{"formula": "Ba2SrLaRu2Ta2O12", "sg": "P42/nnm", "xc": "r2SCAN meta-GGA", "remark": "the magnetic order is undecided", "magnetic moment [μB per atom]": 0.05}
{"formula": "CaB5O7F3", "sg": "Cmc21, orthorhombic", "xc": "r2SCAN meta-GGA", "magnetic moment [μB per atom]": 0.00}